Simulation summary

Calculations on a surface O atom (bonded to 3 Hf, and to Hf of the adsorbate; 1.3 Å below the adsorbate-free surface's top heavy atom) beside the adsorbed product of the step O-Hf(OtBu)3* + H2O → O-Hf(OH)(OtBu)2* + tBuOH (earlier: Hf(OtBu)4 binds at O-H and loses OtBu as tBuOH) on hydroxylated monoclinic HfO₂(1̄11) surface (2.3 terminal OH/nm², 2.3 bridging OH/nm²) (adsorbed at an areal density of 0.76/nm²) with r²SCAN on r²SCAN+rVV10 geometries (remark: the product may have lower forms) yield a net Bader charge of the oxygen atom in the ground state of -1.35 e and a final-state Bader charge of O, including the core-hole charge of -0.82 e.